Computed values

Compound; Symmetry; Case; Method; Remark; Result
CdHgSSe; Pmn21; (100)-oriented surface, 6.3 Å film; LDA; doubtful: it includes the strain energy of another functional's geometry; specific surface energy 0.36 J/m²
In3S4; I41/amd; point defect Mg_In (6-fold site), 1 in 12; PBEsol; -; DOS within ~0.4 eV of EF 0.281 states/eV per atom
ScNbGe; I4/mmm; (001)-oriented surface, 14.8 Å film; HSE12; -; computed VBM–CBM gap 0.00 eV
AuSb; Fm-3m; point defect Sb_Au (q = 0), 32-atom cell; PBEsol; doubtful; DOS within ~0.4 eV of EF 0.509 states/eV per atom
W2Mo2STe7; P1; -; rVV10; doubtful: it relaxed to a cell whose proportions differ from the given one's by over 8%; "computed width of the largest electronic gap close to EF 0.502 eV; computed ε(lowest unoccupied) − ε(highest occupied) 0.502 eV"
CdHg2ZnS4; R3m; point defect V_S (q = 0) (next to 3 Cd and 1 Hg), 32-atom cell, from the pure elements; PBEsol+D3(BJ); doubtful: it includes the strain energy of another functional's geometry; defect formation energy 2.85 eV
ZrP2S6; P42/m; point defect Pb_P, 1 in 8; r2SCAN+rVV10; -; computed ε(lowest unoccupied) − ε(highest occupied) 0.676 eV
Hf4ZrCo5; P4/mmm; (110)-oriented surface, 8.8 Å film; HSE06; -; net spin moment 0.36 μB/atom